Calculated properties

Compound, Case, Theory, Remark, "Removal energy (at the easiest site found, with any ligands taken from the surface) [eV]"
"initially bare monoclinic WO3(001), after replacing 5.5 O per nm² by 2 Br each", "removal of one surface atom as WO2Br2(g), 1.08 nm² cell", HSE06//r2SCAN+rVV10, "not checked against measurements; a rebuilt layer, which a real surface needn't reach; an upper bound", 0.43
"Ge(111), with one H on each top Ge atom, after adsorbing 6.4 H per nm²", "removal of one surface atom as GeH2(g), 1.25 nm² cell", HSE06//r2SCAN+rVV10, "not checked against measurements; a rebuilt layer, which a real surface needn't reach; an upper bound", 2.09